Task: estimate the r2SCAN with HSE06 band edges + a hydrogenic model with r2SCAN's band mass result for Gd substituting for Zn in ordered Mg$_{0.25}$Zn$_{0.75}$Se (space group P$\bar{4}$3m, no. 215) (ordered alloy phase, chemical potential of gadolinium set to 0 eV and of zinc to 0 eV, measured from their elemental values) (remark: the guest's 4f shell is frozen; not checked against measurements).
Answer: formation energy with Fermi level at valence band top (charge 0) -0.71 eV

Task: estimate the r²SCAN result for Mo(110)/bcc-Ta(110) (coincidence interface, interfacial solute: Ga) (Γ = 1/0.63 atoms/nm², 9:8 interface supercell, twisted by 19.5°, Ta lattice strained 1.1% and 1.1%) (remark: not checked against measurements; an idealized interface, with no sites tried inside the Ta; an atom of the conductor has entered the other material).
Answer: segregation energy from a substitutional site in bulk Mo (negative if bound) (most stable site) -0.46 eV